Simulation summary

With DFT-LDA, we obtain for the (100) facet of MnGe₂ (space group I4/mcm) (11.7 Å thin film) a density of electronic states g(E) within roughly 0.2 eV on either side of the Fermi level of 0.738 states/eV per atom, a degree of spin polarisation around EF of -8.59 % and a maximum site-projected spin moment of 2.908 μ_B.
Calculations on the (101̄0) facet of Ga₂Cu₃Y (space group P6₃/mmc) (10.6 Å thin film) with DFT-LDA yield a density of electronic states g(E) within roughly 0.2 eV on either side of the Fermi level of 0.458 states/eV per atom.
Calculations on LaPdSi (space group I41md) with DFT (PBEsol) yield a density of electronic states g(E) within roughly 0.2 eV on either side of the Fermi level of 0.607 states/eV per atom, a G_VRH of 30.97 GPa, a Hill Young's modulus EH of 84.46 GPa, a second-order elastic constant C11 of 142.1 GPa, a second-order elastic constant C12 of 74.74 GPa and a second-order elastic constant C13 of 83.97 GPa.
With r2SCAN+SOC, we obtain for the (101̄0) facet of AlPd₆La₂ (space group P3̄m1) (19.8 Å thin film) a density of electronic states g(E) within roughly 0.2 eV on either side of the Fermi level of 0.344 states/eV per atom.
Calculations on the (110) facet of Heusler AlPd₂Hf (space group Fm3̄m) (4.5 Å thin film) with DFT (PBEsol) yield a density of electronic states g(E) within roughly 0.2 eV on either side of the Fermi level of 0.957 states/eV per atom.
With HSE06 hybrid DFT, we obtain for the (0001) facet of Co₃Ta (space group P6₃/mmc) (8.2 Å thin film) a density of electronic states g(E) within roughly 0.2 eV on either side of the Fermi level of 0.184 states/eV per atom, a degree of spin polarisation around EF of -23.88 % and a maximum site-projected spin moment of 1.612 μ_B.
Calculations on the (100) facet of Fe₂Ce₂O₃S₂ (space group I4/mmm) (7.8 Å thin film) with DFT (PBEsol) (remark: doubtful) yield a density of electronic states g(E) within roughly 0.2 eV on either side of the Fermi level of 1.346 states/eV per atom.
Calculations on the (100) facet of In₃Ca₂ (space group Fdd2) (5.4 Å thin film) with r2SCAN+rVV10+SOC yield a density of electronic states g(E) within roughly 0.2 eV on either side of the Fermi level of 0.565 states/eV per atom.